Calculated properties

According to SevenNet-l3i5 (machine-learned potential), CsNaSnF6 (P3m1) has an elastic constant C11 of 32.76 GPa, an elastic constant C12 of 4.25 GPa, an elastic constant C13 of 6.10 GPa, an elastic constant C33 of 29.95 GPa and an elastic constant C44 of -3.97 GPa. At the PET-OMat-S (machine-learned potential) level, FeZn (Pm-3m, cubic) (remark: doubtful: the cell is unstable against strain in DFT) shows an elastic constant C11 of 59.96 GPa, an elastic constant C12 of 126.5 GPa and an elastic constant C44 of 100.4 GPa. At the GFN1-xTB (tight binding) level, In4NPAs2 (P-42m, tetragonal) shows an elastic constant C11 of 78.12 GPa, an elastic constant C12 of 52.51 GPa, an elastic constant C13 of 50.41 GPa, an elastic constant C33 of 77.80 GPa and an elastic constant C44 of -7.84 GPa. At the SevenNet-l3i5 (machine-learned potential) level, Au (Im-3m) shows an elastic constant C11 of 113.7 GPa, an elastic constant C12 of 127.9 GPa and an elastic constant C44 of 33.57 GPa. At the PBEsol level, MoMg (Pm-3m, cubic) (remark: doubtful: the cell is unstable against strain in DFT) shows an elastic constant C11 of -26.26 GPa, an elastic constant C12 of 192.2 GPa and an elastic constant C44 of 83.09 GPa. At the SevenNet-l3i5+D3(BJ) (machine-learned potential) level, BaCaOS (R3m, rhombohedral) (remark: doubtful: the cell is unstable against strain in DFT) shows an elastic constant C11 of 67.77 GPa, an elastic constant C12 of 61.06 GPa, an elastic constant C13 of 39.62 GPa, an elastic constant C33 of 109.4 GPa and an elastic constant C44 of 34.41 GPa. According to r²SCAN, Ru (Im-3m, cubic) (remark: doubtful: the cell is unstable against strain in DFT) has an elastic constant C11 of 65.87 GPa, an elastic constant C12 of 428.4 GPa and an elastic constant C44 of 185.8 GPa. At the PBE level, Ba3PBi (P63/mmc, hexagonal) shows an elastic constant C11 of 37.25 GPa, an elastic constant C12 of 7.99 GPa, an elastic constant C13 of 6.13 GPa, an elastic constant C33 of 38.01 GPa and an elastic constant C44 of -12.57 GPa. According to PET-OMat-S (machine-learned potential), Ca3SiS (P3m1, trigonal) (remark: doubtful: the cell is unstable against strain in DFT) has an elastic constant C11 of 33.60 GPa, an elastic constant C12 of 46.61 GPa, an elastic constant C13 of -1.97 GPa, an elastic constant C33 of 34.14 GPa and an elastic constant C44 of -39.95 GPa. At the SevenNet-0 (machine-learned potential) level, K4AsF (R-3m, rhombohedral) (remark: doubtful: it relaxed to a cell whose proportions differ from the given one's by over 8%) shows an elastic constant C11 of 21.18 GPa, an elastic constant C12 of 15.28 GPa, an elastic constant C13 of 17.53 GPa, an elastic constant C33 of 33.55 GPa and an elastic constant C44 of 6.66 GPa. According to MACE-MPA-0 (machine-learned potential), AgPd2Sn (F-43m) has an elastic constant C11 of 98.43 GPa, an elastic constant C12 of 122.4 GPa and an elastic constant C44 of 57.20 GPa. According to MACE-MPA-0 (machine-learned potential), MoPdGe (P4/nmm) has an elastic constant C11 of 138.6 GPa, an elastic constant C12 of 143.2 GPa, an elastic constant C13 of 86.62 GPa, an elastic constant C33 of 254.1 GPa and an elastic constant C44 of 9.58 GPa. At the PBEsol level, Tl3AsO3 (R3m, rhombohedral) (remark: doubtful: the cell is unstable against strain in DFT) shows an elastic constant C11 of 20.99 GPa, an elastic constant C12 of 30.02 GPa, an elastic constant C13 of 11.93 GPa, an elastic constant C33 of 38.69 GPa and an elastic constant C44 of -5.09 GPa. According to PET-OMat-S (machine-learned potential), YMg4In (F-43m, cubic) has an elastic constant C11 of 30.25 GPa, an elastic constant C12 of 36.43 GPa and an elastic constant C44 of 1.73 GPa. At the PBEsol level, BiAsO4 (I-4, tetragonal) (remark: doubtful: the cell is unstable against strain in DFT) shows an elastic constant C11 of 3.60 GPa, an elastic constant C12 of 14.70 GPa, an elastic constant C13 of 5.93 GPa, an elastic constant C33 of 11.04 GPa and an elastic constant C44 of -3.97 GPa. At the PBEsol+D4 level, KNa2CuO2 (I4mm, tetragonal) shows an elastic constant C11 of 78.43 GPa, an elastic constant C12 of 14.65 GPa, an elastic constant C13 of 36.28 GPa, an elastic constant C33 of 50.09 GPa and an elastic constant C44 of -1.03 GPa.